Pb2STe [C2] by PBEsol -> total energy with respect to the C2/m-ordered phase 2.820 meV per atom